{"formula": "SrGeOSe2", "sg": "P212121", "case": "(001) surface, ending in Se over Sr, from the bulk band edges", "xc": "DFT-r2SCAN", "EA [eV]": 2.68}
{"formula": "tetradymite-type Bi2Te2Se", "case": "V_Te defect, at the defect's most favorable μ limit", "xc": "r²SCAN+rVV10 with HSE06 band edges", "remark": "further charges may be stable", "formation energy at the VBM for charge state +2 [eV]": 0.23, "formation energy at the VBM for charge state +1 [eV]": 0.91, "formation energy at the VBM for charge state 0 [eV]": 1.29}
{"formula": "Ca2Pd2Si", "sg": "Fdd2", "case": "(111) surface plane, outermost layer a half layer of CaPd, subsurface Ca", "xc": "DFT-r2SCAN", "average surface formation energy [J/m^2]": 1.03, "isotropic part of the mean tensile surface stress [N/m]": 1.2}
{"formula": "BaGeF6", "sg": "R-3m", "case": "Al_Ge defect", "xc": "r²SCAN with HSE06 band edges", "remark": "further charges may be stable", "(0/−) acceptor level above the valence band [eV]": 2.89, "(0/−) acceptor level below the conduction band [eV]": 5.68}
{"formula": "OsSbS", "sg": "P21/c", "case": "(100) surface plane, outermost layer S, subsurface Os, from the bulk band edges", "xc": "DFT-r2SCAN", "EA [eV]": 3.79}
{"formula": "Hf2Ge0.75Ni0.25", "sg": "I4/mcm", "case": "randomly mixed alloy", "xc": "DFT-r2SCAN", "average volume per atom [Å3/atom]": 18.9}
{"formula": "MgZn3F8", "sg": "Cm", "case": "(010) surface, ending in MgZn3F8 over MgZn3F8", "xc": "DFT-r2SCAN", "outward relaxation of surface Mg atoms relative to the slab center [Å]": -0.10, "outward relaxation of surface Zn atoms relative to the slab center [Å]": -0.05}
{"formula": "SnGeS2", "sg": "Pmc21", "xc": "r²SCAN+rVV10", "theoretical 1L band gap [eV]": 1.69, "theoretical minimum direct band gap of the monolayer [eV]": 1.96, "theoretical single-layer band gap including spin-orbit interaction [eV]": 1.68}
{"formula": "NaBa3TaO6", "sg": "R-3c", "case": "Na_Ta defect, at the defect's most favorable μ limit", "xc": "r²SCAN with HSE06 band edges", "remark": "further charges may be stable", "formation energy at the VBM for charge state -1 [eV]": 4.41, "formation energy at the VBM for charge state -2 [eV]": 5.98, "formation energy at the VBM for charge state -3 [eV]": 7.80, "formation energy at the VBM for charge state -4 [eV]": 9.94}
{"formula": "TlAlGeS3", "sg": "P21/m", "case": "S_Al defect", "xc": "r²SCAN with HSE06 band edges", "(0/−) acceptor level above the valence band [eV]": 0.01, "(0/−) acceptor level below the conduction band [eV]": 1.10}
{"formula": "W2MoSe6", "sg": "P-6m2", "case": "V_Mo defect", "xc": "DFT-HSE06", "(+/0) donor level above the valence band [eV]": 0.13, "(+/0) donor level below the conduction band [eV]": 1.40, "(0/−) acceptor level above the valence band [eV]": 0.45, "(0/−) acceptor level below the conduction band [eV]": 1.08, "(−/2−) double acceptor level above the valence band [eV]": 1.00, "(−/2−) double acceptor level below the conduction band [eV]": 0.53}
{"formula": "RhIn1−xGax (x = 0.267)", "sg": "Pm-3m", "case": "randomly mixed alloy", "xc": "DFT-r2SCAN", "E_mix [meV atom⁻¹]": 26.8, "solid-solution interaction parameter W [eV per shared site]": 0.274, "ρ_calc [g/cm3]": 10.87, "excess volume relative to Vegard's law [%]": 0.7}